First-principles data

Na2CdSnS4 (I-42m), (001) surface, 6.6 Å film by DFT-PBEsol => valence band maximum below the vacuum level 6.45 eV
ReSTe (F-43m), (001) surface plane, 15.3 Å thick film by DFT-PBE => surface energy 0.50 J/m^2
Ge2BiSbTe5 (Cm), (010) surface, 9.2 Å film by hybrid DFT (HSE06) (remark: doubtful: differences from other cells or methods may come from unequal k-meshes, smearings or other settings) => valence band maximum below the vacuum level 5.01 eV
ordered TaAs0.25P0.75 (Cm) by DFT-PBE => calculated VBM–CBM gap 0.00 eV